With HSE06@PBE, we obtain for BiF3 in Pnma (+2% biaxial strain in the (001) plane) a theoretical lowest direct band-gap energy E_dir of 6.766 eV.